DFT results

attack of HF2⁻, accompanied by NH4⁺, that cleaves the Si–Ge bond of SiH2(GeH3)-GeH3 (a molecular model of SiGe) in water, microsolvated by 3 additional H2O, c(preassociated etchant) = 1 mol/L, associative path by ωB97M-V/SMD//B3LYP-D4 (remark: this method missed its lab check; the change with temperature is unreliable; rough, as its top isn't a saddle; ωB97M-V's barriers for Ge and SiGe are far above those from measured etch rates) => Gibbs energy barrier at 80 °C (largest rise from the reactants or any minimum reached first) 95.1 kJ/mol, log10 of the Eyring rate per bond in s⁻¹ (80 °C, 1 mol/L of preassociated etchant) -1.2